Computed values

## LiScTiO4 [P4122, no. 91]
r²SCAN results
E_form: -3.3 eV per atom

## MgBe7Si8N16 [P1, no. 1]
a calculation of effective masses (r²SCAN on HSE06's structure, without spin-orbit coupling) results
energy separation to the next band at the valence band maximum: 0.13 eV

## AcTa3O9(101) surface [Pnma, no. 62]
r²SCAN results
surface energy: 1.1 J/m2

## Sc6Ge7Br14Cl18 [P1, no. 1], Ga on the Ge site (Ga_Ge)
the study of a defect (r²SCAN+rVV10, against HSE06's band edges) results
dopant defect formation energy with EF at the centre of the gap: 0.78 eV

## GaSnTaO6 [P42nm, no. 102]
LDA results
bulk modulus K: 229 GPa

## NaIrS2 [R-3m], (0001) surface
r²SCAN+rVV10 results
surface energy: 0.8 J/m2

## 9R-SiC
r²SCAN results
electron DOS mass: 0.94 m_0
hole density-of-states effective mass: 2.14 m_0
smallest splitting between the lowest and next conduction bands near the conduction band minimum: 1.03 eV
smallest principal value of the conduction-band effective mass tensor: 0.33 m_0
effective electron mass mn* in the direction of largest mass: 0.50 m_0
energy separation between the CBM and the opposite-spin conduction band edge: 0.00 eV
experimental value: SiC (phase not stated): electron mass = 0.6 m_e (mean value)

## Ti2TaO6(100) surface [C2/m, no. 12]
r²SCAN+U results
surface energy: 1.3 J/m2